{"compound": "ordered Cd0.5Mg0.5Se0.25Te0.75", "space_group": "P3m1, trigonal", "method": "B1WC", "volume [Å³/atom]": 31.7}
{"compound": "Ta3W3Mo2", "space_group": "Cmm2", "method": "EAM (force field)", "volume [Å³/atom]": 16.5}
{"compound": "K2CdCl4", "space_group": "C2/m, monoclinic", "method": "GGA-PBEsol", "volume [Å³/atom]": 26.7}
{"compound": "Ba4Zr3TiO12", "space_group": "P4/mmm", "system": "at 2 GPa", "method": "GGA-PBEsol", "volume [Å³/atom]": 14.0}